| compound | space group | case | theory | result |
|---|---|---|---|---|
| orthorhombic SrCuO2 | - | - | HISS | mean density of states in a window of roughly ±0.4 eV centred on E_F 0.115 states/eV per atom |
| Sc2CrSbO8 | Cmmm, no. 65 | neutral Sb on the Sc site (Sb_Sc), 24-atom cell, from the pure elements | PBEsol | E_form 4.3 eV |
| LiCa5Zn5Sn | Imm2, no. 44 | - | PBEsol | elastic-constant Debye temperature T_D 259.1 K |
| Ga8PAs4Sb3 | R3m, no. 160 | neutral P on the Sb site (P_Sb) (site 1 of 3), 48-atom cell, from the pure elements | r2SCAN | E_form -0.7 eV |
| Nb4InGaB2 | P-6m2, no. 187 | Ge replacing Ga (Ge_Ga), 1 in 4 | HSE06 | mean density of states in a window of roughly ±0.4 eV centred on E_F 0.269 states/eV per atom |
| Ba3Mg2 | P4/mmm, no. 123 | (101) facet, 16.8 Å film | LDA | work function Φ 1.4 eV |
| SnSi3C | Imm2 | (010) surface, 7.5 Å film | r²SCAN+SOC | γ_surf 1.5 J m-2 |
| Nb4Co5NiAl2 | Amm2 | - | r²SCAN+rVV10 | mean density of states in a window of roughly ±0.4 eV centred on E_F 1.145 states/eV per atom |
| L21 VNi2Al | - | (110) facet, 4.1 Å film | r2SCAN | work function Φ 4.8 eV |
| PdAu3In3Sn3 | P3m1, no. 156 | (11-20) facet, 6.7 Å film | PBEsol | mean density of states in a window of roughly ±0.2 eV centred on E_F 0.523 states/eV per atom |
| Zr2TiCo3Cu6 | Fmmm, no. 69 | - | HSE06 | formation energy from the elements 0.0 eV/atom |
| Fe10SnPb | C2/m | - | MACE-MPA-0 (machine-learned potential) | shear sound speed (polycrystalline) 2.642 km/s; elastic-constant Debye temperature T_D 370.6 K |
| HfNi6Ge6 | P6/mmm, no. 191 | - | PET-OMat-S (machine-learned potential) | c44 54.95 GPa; Hill-averaged Poisson ratio 0.324; aggregate compressional wave velocity V_P 4.940 km/s; shear sound speed (polycrystalline) 2.522 km/s; elastic-constant Debye temperature T_D 352.7 K |
| ZrNbCo4 | F-43m, no. 216 | - | TM | mean density of states in a window of roughly ±0.4 eV centred on E_F 1.473 states/eV per atom; spin polarization near E_F -19.53 %; largest on-site spin moment 0.543 μB |
| RbVCl6 | C2/m | (010) surface, 6.9 Å film | PBEsol | electron affinity χ 6.2 eV |
| Ni4Si | I4/m, no. 87 | - | mBEEF | mean density of states in a window of roughly ±0.2 eV centred on E_F 1.144 states/eV per atom |